DFT results

AgZnCr4S8 (F-43m, #216) was studied in DFT (r2SCAN), where its net magnetic moment μ equals 0.79 μB per atom. Within r2SCAN+rVV10, Cs2IrBrCl5 (I4mm, #107) is found to have a net magnetic moment μ of 0.00 μB per atom. Within DFT (r2SCAN), ScPdZn4 (F-43m, #216) is found to have a net magnetic moment μ of 0.07 μB per atom. Within DFT (r2SCAN), YPu4O10 (I4/m, #87) is found to have a net magnetic moment μ of 1.00 μB per atom. Fr2Fe3S4 (Ibam, #72) was studied in r2SCAN+rVV10, where its net magnetic moment μ equals 0.00 μB per atom. Within DFT (r2SCAN), BaNp2F11 (Ibam, #72) is found to have a net magnetic moment μ of 0.00 μB per atom. Mg3Fe3(AsO4)4 (P21/c) was studied in r2SCAN+U, where its net magnetic moment μ equals 0.00 μB per atom. Na4PaHf3S8 (R-3m, #166) was studied in DFT (r2SCAN), where its net magnetic moment μ equals 0.00 μB per atom. MnFe6Ge6 (Immm, #71) was studied in DFT (r2SCAN), where its net magnetic moment μ equals 1.32 μB per atom. MgMn3TiO8 (Cm, #8) was studied in r2SCAN+U, where its net magnetic moment μ equals 0.00 μB per atom. Y3ZnAl (Cmcm, #63) was studied in DFT (r2SCAN), where its net magnetic moment μ equals 0.00 μB per atom. Within DFT (r2SCAN), Cu3In2Cr4Se12 (C2/m) is found to have a net magnetic moment μ of 0.47 μB per atom.